CaZn2Si2 [C2/m], (100) surface
functional: r2SCAN+rVV10
work function φ: 4.28 eV

Magnéli phase V<sub>6</sub>O<sub>11</sub>, (001) face
functional: r2SCAN+rVV10
work function φ: 4.76 eV

Zr4IrCu [I422], (100) surface
functional: r2SCAN
work function φ: 3.71 eV

Pd<sub>7</sub>InGe<sub>2</sub> [I4/mmm, No. 139], (114) face
functional: r2SCAN
work function φ: 4.67 eV

MgAg<sub>6</sub>Al<sub>3</sub> [P2<sub>1</sub>/m, No. 11], (31-1) face
functional: r2SCAN
work function φ: 4.50 eV

SrNi<sub>3</sub>Ge<sub>2</sub> [P6<sub>3</sub>/mmc, No. 194], (10-13) face, NSP calculation
functional: r2SCAN
work function φ: 3.81 eV

Nb<sub>3</sub>Ni<sub>3</sub>Ga<sub>2</sub> [Cmcm, No. 63], (114) face, NSP calculation
functional: r2SCAN
work function φ: 4.63 eV

palladium silicide [P-62m, No. 189], (30-32) face
functional: r2SCAN
work function φ: 4.73 eV
observed: Pd2Si (P-62m): work function = 5.1 eV

Mn<sub>6</sub>Si<sub>2</sub>B [P-62m, No. 189], (10-10) face
functional: r2SCAN
work function φ: 4.14 eV

Tm2AlSi2 [Immm], (011) surface
functional: r2SCAN
work function φ: 3.94 eV

PtIn [P6<sub>3</sub>/mmc, No. 194], (10-10) face
functional: r2SCAN
work function φ: 4.09 eV

ordered Ga<sub>0.5</sub>Al<sub>0.5</sub>O [R-3m, No. 166], (01-15) face
functional: r2SCAN+rVV10
work function φ: 4.14 eV